DFT results

compound & symmetry & case & functional & remark & result \\
\hline
4H-SiC & - & C$_{Si}$-Mg$_{Si}$, 4H polytype, charge +1, spin 3/2, on the hexagonal site of Si and the quasi-cubic site of Si, about Cs symmetry, nucleus: C with 3 Si at 1.86 Å and 1 Mg at 2.24 Å, 5.23 Å from the atom with the most spin & r²SCAN on HSE06 geometries & in a test radical the isotropic part was over 25% off the all-electron value & ¹³C Fermi contact term a 22.3 MHz; dipolar part of the ¹³C hyperfine interaction, (A∥ − A$_{iso}$)/2 11.7 MHz \\
diamond (C) & - & Fe$_{C}$ defect, charge +1, spin 1/2, about D2d symmetry, nucleus: C with 4 C at 1.51 to 1.55 Å, 2.54 Å from the atom with the most spin, mean of 4 alike & r²SCAN on HSE06 geometries & in a test radical the isotropic part was over 25% off the all-electron value & ¹³C Fermi contact term a 21.9 MHz; dipolar part of the ¹³C hyperfine interaction, (A∥ − A$_{iso}$)/2 3.08 MHz \\
cubic GaAs & - & C$_{As}$-V$_{As}$, charge -1, spin 1/2, about C1 symmetry, nucleus: C with 4 Ga at 1.98 to 2.07 Å, part of the defect, 4.67 Å from the atom with the most spin & PBEsol on HSE06 geometries & this charge is never the stable one & ¹³C Fermi contact term a 0.34 MHz; dipolar part of the ¹³C hyperfine interaction, (A∥ − A$_{iso}$)/2 0.29 MHz; ∫(ρ↑ − ρ↓) dV over the atom's Voronoi cell 0.002 electrons \\
h-BN & P63/mmc & C on B's site next to interstitial H, at the measured lattice, charge +1, spin 1/2, about C3v symmetry, nucleus: C with 1 H at 1.20 Å and 3 N at 1.43 Å, part of the defect, 1.2 Å from the atom with the most spin & PBEsol on HSE06 geometries & this charge is never the stable one & ¹³C Fermi contact term a 3.65 MHz; dipolar part of the ¹³C hyperfine interaction, (A∥ − A$_{iso}$)/2 12.7 MHz; ∫(ρ↑ − ρ↓) dV over the atom's Voronoi cell 0.048 electrons \\
alpha-Al2O3 & R-3c & C on O's site next to interstitial Cu, charge +1, spin 1, about C1 symmetry, nucleus: C with 1 Cu at 1.89 Å and 4 Al at 1.97 to 2.11 Å, part of the defect and with the most spin & DD-PBE0 on HSE06 geometries & - & ¹³C Fermi contact term a 29.5 MHz; dipolar part of the ¹³C hyperfine interaction, (A∥ − A$_{iso}$)/2 26.5 MHz; ∫(ρ↑ − ρ↓) dV over the atom's Voronoi cell 0.912 electrons \\